First-principles data

| formula | symmetry | case | theory | result |
|---|---|---|---|---|
| In₂Te | No. 63 | -1% biaxial strain in the (100) plane | GGA-PBEsol | volume 29.1 Å³ per atom |
| SrCu₂Sn₂ | No. 12 | - | GGA-PBEsol | density of states within about 0.2 eV of the Fermi level 0.398 states/eV per atom |